Computed values

formula, functional, C–N bond distance in the adsorbate [Å], N–H bond distance in the adsorbate [Å]
CHCHNH adsorbed on CoSi₂(110) exposing both Co and Si atoms, rev-vdW-DF2, 1.40, 1.03